C on O's site next to Ti on Hf's site in HfO2 [Pca21] (charge -1, spin 1/2, on the O site with 3 Hf at a mean 2.10 Å, about C1 symmetry, nucleus: O with 3 Hf at 2.04 to 2.13 Å, 2.92 Å from the atom with the most spin) was studied in hybrid DFT (HSE06) (remark: this charge is never the stable one; the electron may be partly the host's own), where its oxygen-17 hyperfine interaction tensor eigenvalue closest to zero equals -5.77 MHz, its oxygen-17 hyperfine interaction tensor eigenvalue with the middle absolute value equals -5.79 MHz, its largest-magnitude principal value of the ¹⁷O hyperfine tensor equals -13.3 MHz and its core contribution to the ¹⁷O Fermi contact term equals 1.82 MHz.